Computed values

HSE06 on r2SCAN geometries gives an O atom (neighbours Ga at 1.90 Å (which has 4 O), In at 2.20 Å (7 O), In at 2.21 Å (6 O), In at 2.57 Å (6 O); 3.27 Å from the defect) at an O vacancy (charge 0; the missing O was bonded to 2 Ga and 1 Zn; nearest metals Ga at 1.4 Å, Zn at 1.4 Å, Ga at 2.1 Å, Zn at 3.5 Å and Zn at 3.6 Å) in a-InGaZnO4 obtained at a quenching rate of 3 K ps⁻¹ (remark: such values missed their lab check; a learned potential made the glass) a ¹⁷O C_Q of 1.50 MHz and a η_Q of 0.76.